Computed values

When CdFe₂Te₄ (space group P2₁) is calculated with r2SCAN, the ΔH_f is -0.15 eV/atom. We ran r2SCAN+rVV10 on NbPd₃Te₃ (space group P2₁/m) and found that its energy relative to competing phases is 50 meV/atom, its E_coh is 4.36 eV/atom and its total density of states (TDOS) at E_F is 0.48 per eV per atom. We ran r2SCAN on InTiO (space group P321) and found that its ΔH_f is -1.71 eV/atom. When Ni₂RhIn(311) (space group F4̄3m) is calculated with r2SCAN, the E_surf is 1.79 J/m². We ran r2SCAN+rVV10 on ordered Mg₀.₅Hg₀.₂₅Cd₀.₂₅Te (space group Pmn2₁) and found that its calculated band gap E_g is 1.56 eV. When Ni₃Ga₂Ge (space group Pmma) is calculated with r2SCAN, the net spin moment is 0.00 μB/atom. We ran r2SCAN+rVV10 on ZrTaV₂Se₆ (space group C2/m) and found that its volume per atom is 19.4 Å³ per atom. When V₁₂Cu₃Ga₄AlN₄ (space group R3) is calculated with r2SCAN, the ΔH_f is -0.73 eV/atom. When SrGe2VO6 (space group C2) is calculated with spin-polarised G₀W₀@HSE06, the height of the lowest empty d state above the conduction band bottom from one-shot GW on top of HSE06 is 0.00 eV. When Ir₄Ge₃ (space group C2/m) is calculated with r2SCAN, the theoretical density is 15.13 g/cm³, the energy relative to competing phases is 57 meV/atom, the E_coh is 5.96 eV/atom and the total density of states (TDOS) at E_F is 0.58 per eV per atom. We ran PBEsol on Hf3VRu8Ge4 (space group Pm-3m) and found that its shear modulus is 112 GPa and its E-modulus is 291 GPa. When V₃Mn₄Ga (space group Im3̄m) is calculated with BEEF-vdW, the maximum local magnetic moment is 1.23 μB, the magnetisation μ_0M is 0.25 T and the modulus of the electron spin polarization P(E_F) is 78 %. We ran r2SCAN+rVV10 on Na₂AgLuBr₆ (space group P3̄1c) (NM calculation) and found that its volume per atom is 29.2 Å³ per atom. We ran r2SCAN on CaB₂TeO₆ (space group P1) and found that its net spin moment is 0.00 μB/atom. We ran r2SCAN+rVV10 on BiCuInSe₄ (space group R3̄m) and found that its ΔH_f is -0.45 eV/atom. When BaFe₂TiO₆ (space group R3m) is calculated with r2SCAN+U, the theoretical density is 5.31 g/cm³ and the energy relative to competing phases is 76 meV/atom. We ran r2SCAN+DMFT at 600 K with a fixed double counting, paramagnetic on Hf₂Mn₄AuGa₂C₃ (space group Cmcm) (double counting: fixed, bands: r2scan, kelvin: 600) and found that its E_g (DMFT, paramagnetic) is 0.0 eV, its largest screened local moment along one axis from paramagnetic DMFT is 0.73 μB and its largest instantaneous local magnetic moment along one axis from DMFT is 2.10 μB. We ran r2SCAN on RaAt₂ (space group Fm3̄m) and found that its net spin moment is 0.00 μB/atom. When NiFeAl₂S₅ (space group C2/m) is calculated with r2SCAN+rVV10, the maximum local magnetic moment is 2.96 μB, the magnetisation μ_0M is 0.02 T, the modulus of the electron spin polarization P(E_F) is 75 % and the energy gain of the FM state over the most stable alternative spin configuration is -81 meV per magnetic atom. When Ni3AlH (space group Pm-3m) (double counting: fixed, bands: r2scan, kelvin: 600) is calculated with r2SCAN+DMFT at 600 K with a fixed double counting, the magnetic-ion share of the DMFT DOS at the gap edge where that share is smaller (0 if gapless or if a wide band sets the gap) is 0.00 %. We ran r2SCAN on KLiLa₅MoTc₄O₁₈(101̄) (space group Pc) (remark: may be polar) and found that its E_surf is 1.37 J/m². When Tm₂S₃ (space group P6₃/mcm) is calculated with r2SCAN (remark: 4f levels left out), the calculated smallest direct band-gap energy E_g,dir is 1.99 eV. When ordered AgIn₀.₅Al₀.₅O₂ (space group C2/m) is calculated with r2SCAN, the ΔH_f is -1.68 eV/atom. We ran r2SCAN on Zn₅N₃ (space group P3̄m1) and found that its volume per atom is 13.1 Å³ per atom. We ran r2SCAN+U on ZnCo₂HfO₆ (space group C2/m) and found that its volume per atom is 10.4 Å³ per atom. We ran r2SCAN on Nb2HgZn2Al2Si2 (space group I4/mmm) and found that its ΔH_f is -0.05 eV/atom. We ran HSE06 on BaMn₃FeF₁₁ (space group P6₃) and found that its calculated smallest direct band-gap energy E_g,dir is 2.46 eV. When ScSi₃ (space group Cmcm) is calculated with r2SCAN, the volume per atom is 19.0 Å³ per atom. When MoFe₃Al₆Si₂(001) (space group P4/nmm) is calculated with r2SCAN, the E_surf is 1.69 J/m². We ran PBEsol on Fe₆BeGa (space group P4/mmm) and found that its shear modulus is 68 GPa and its E-modulus is 181 GPa. We ran r2SCAN on CaSc2Ni (space group Cmcm) and found that its volume per atom is 23.7 Å³ per atom. We ran r2SCAN on CsMgMnBi2 (space group I-4m2) and found that its net spin moment is 0.80 μB/atom.